Task: estimate the r²SCAN+rVV10 result for amorphous Sn46Ga38In16 oxide (remark: a learned potential made the glass).
Answer: mass per unit volume 6.228 g/cm3, modulus of elasticity in tension 125.741 GPa, average cation coordination number 5.374, average nearest-neighbor bond length 2.028 angstrom and energy of formation ΔEf -1.834 eV atom⁻¹

Q: What does r²SCAN+rVV10 give for 68.4HfO₂–26.3Al₂O₃–5.3La₂O₃ glass (mol%) (remark: a learned potential made the glass)?
A: The mass per unit volume is 7.151 g/cm3, the modulus of elasticity in tension is 149.349 GPa, the average cation coordination number is 5.895, the average nearest-neighbor bond length is 2.062 angstrom and the energy of formation ΔEf is -3.548 eV atom⁻¹.

Task: estimate the r²SCAN+rVV10 result for 53.6La₂O₃–28.2Al₂O₃–18.2HfO₂ glass (mol%) (remark: a learned potential made the glass).
Answer: volumetric mass density 5.74 g/cm3

Q: What does a learned potential give for 63.4SiO₂–24.2La₂O₃–12.4TiO₂ glass (mol%)?
A: The density (d) is 4.138 g/cm3, the number of atoms per unit volume is 68.386 atoms/nm³ and the average cation coordination number is 5.400.

Task: estimate the r2SCAN meta-GGA result for Fe₇₆Co₁₄B₁₀ glass (remark: a learned potential made the glass; some cells are partly ordered).
Answer: volumetric mass density 7.66 g/cm3

Task: estimate the r²SCAN+rVV10 result for Sb₁₂Te₇₅Se₁₃ glass (remark: a learned potential made the glass).
Answer: mass per unit volume 5.699 g/cm3, modulus of elasticity in tension 19.758 GPa, mean coordination 2.393, average nearest-neighbor bond length 2.818 angstrom and energy of formation ΔEf 0.065 eV atom⁻¹

Q: What does r²SCAN+rVV10 give for amorphous La52Al48 oxynitride with 18% N (remark: a learned potential made the glass)?
A: The mass per unit volume is 5.020 g/cm3, the modulus of elasticity in tension is 95.681 GPa, the average cation coordination number is 5.369, the average nearest-neighbor bond length is 2.253 angstrom and the energy of formation ΔEf is -3.107 eV atom⁻¹.

Task: estimate the a learned potential result for amorphous La58Si37Ti5 oxynitride with 17% N.
Answer: density (d) 5.078 g/cm3, number of atoms per unit volume 66.745 atoms/nm³ and average cation coordination number 5.891

Task: estimate the r²SCAN+rVV10 result for amorphous Si71Al16B13 oxynitride with 33% N (remark: a learned potential made the glass).
Answer: mass per unit volume 2.583 g/cm3, modulus of elasticity in tension 122.105 GPa, average cation coordination number 3.870, average nearest-neighbor bond length 1.666 angstrom and energy of formation ΔEf -2.232 eV atom⁻¹

Task: estimate the r²SCAN+rVV10 result for 16.3Bi₂O₃–8.1TiO₂–75.6TeO₂ glass (mol%) (remark: a learned potential made the glass).
Answer: volumetric mass density 6.26 g/cm3

Task: estimate the r²SCAN+rVV10 result for amorphous Si52Sr35Ca13 oxide (remark: a learned potential made the glass).
Answer: mass per unit volume 3.375 g/cm3, modulus of elasticity in tension 70.948 GPa, average cation coordination number 5.258, average nearest-neighbor bond length 2.176 angstrom and energy of formation ΔEf -3.200 eV atom⁻¹

Q: What does r²SCAN+rVV10 give for 45.4Ta₂O₅–22.7Nb₂O₅–31.9GeO₂ glass (mol%) (remark: a learned potential made the glass)?
A: The mass per unit volume is 6.101 g/cm3, the modulus of elasticity in tension is 78.151 GPa, the average cation coordination number is 5.315, the average nearest-neighbor bond length is 1.924 angstrom and the energy of formation ΔEf is -2.749 eV atom⁻¹.

Task: estimate the r²SCAN+rVV10 result for 42.9Al₂O₃–49.6SiO₂–7.5Y₂O₃ glass (mol%) (remark: a learned potential made the glass).
Answer: volumetric mass density 3.07 g/cm3

Task: estimate the r²SCAN+rVV10 result for 53.8SnO₂–17Ga₂O₃–18.7ZnO–10.5HfO₂ glass (mol%) (remark: a learned potential made the glass).
Answer: mass per unit volume 6.423 g/cm3, modulus of elasticity in tension 120.842 GPa, average cation coordination number 5.329, average nearest-neighbor bond length 2.018 angstrom and energy of formation ΔEf -1.982 eV atom⁻¹

Task: estimate the r²SCAN+rVV10 result for 44.3In₂O₃–29.6Ga₂O₃–26.1ZnO glass (mol%) (remark: a learned potential made the glass).
Answer: mass per unit volume 6.250 g/cm3, modulus of elasticity in tension 110.023 GPa, average cation coordination number 5.081, average nearest-neighbor bond length 2.056 angstrom and energy of formation ΔEf -1.827 eV atom⁻¹

Q: What does r²SCAN+rVV10 give for amorphous Sn56Si30In14 oxide (remark: a learned potential made the glass)?
A: The volumetric mass density is 5.27 g/cm3.

Task: estimate the r²SCAN+rVV10 result for 33.3Ga₂O₃–30.7SnO₂–24ZnO–12ZrO₂ glass (mol%) (remark: a learned potential made the glass).
Answer: volumetric mass density 5.66 g/cm3

Q: What does r²SCAN+rVV10 give for 34.7TiO₂–15.6Nb₂O₅–27.7ZrO₂–22SiO₂ glass (mol%) (remark: a learned potential made the glass)?
A: The volumetric mass density is 4.19 g/cm3.

Task: estimate the r2SCAN meta-GGA result for Zr₇₀Al₁₈Mo₁₂ glass (remark: a learned potential made the glass).
Answer: mass per unit volume 6.323 g/cm3, mean coordination 12.367, average nearest-neighbor bond length 3.107 angstrom and energy of formation ΔEf -0.056 eV atom⁻¹

Q: What does r²SCAN+rVV10 give for amorphous Ge28Ag9Te63 (remark: a learned potential made the glass)?
A: The mass per unit volume is 5.874 g/cm3, the modulus of elasticity in tension is 27.410 GPa, the mean coordination is 3.190, the average nearest-neighbor bond length is 2.777 angstrom and the energy of formation ΔEf is 0.062 eV atom⁻¹.

Task: estimate the a learned potential result for Si₀.₆₅Y₀.₂₅La₀.₁O₀.₉₉N₀.₅₅₇ glass.
Answer: density (d) 3.846 g/cm3, number of atoms per unit volume 75.585 atoms/nm³ and average cation coordination number 4.938

Task: estimate the r²SCAN+rVV10 result for 61.3Ga₂O₃–27.4Al₂O₃–11.3SnO₂ glass (mol%) (remark: a learned potential made the glass).
Answer: mass per unit volume 4.876 g/cm3, modulus of elasticity in tension 120.414 GPa, average cation coordination number 4.729, average nearest-neighbor bond length 1.889 angstrom and energy of formation ΔEf -2.333 eV atom⁻¹

Q: What does r²SCAN+rVV10 give for 60.2ZnO–23.7GeO₂–7.5Ga₂O₃–8.6ZrO₂ glass (mol%) (remark: a learned potential made the glass)?
A: The mass per unit volume is 5.144 g/cm3, the modulus of elasticity in tension is 88.874 GPa, the average cation coordination number is 4.518, the average nearest-neighbor bond length is 1.945 angstrom and the energy of formation ΔEf is -1.891 eV atom⁻¹.

Q: What does r²SCAN+rVV10 give for Si₀.₉₅La₀.₀₅O₀.₂₉₇N₁.₁₁₈ glass (remark: a learned potential made the glass)?
A: The mass per unit volume is 3.200 g/cm3, the modulus of elasticity in tension is 213.196 GPa, the average cation coordination number is 4.173, the average nearest-neighbor bond length is 1.799 angstrom and the energy of formation ΔEf is -1.457 eV atom⁻¹.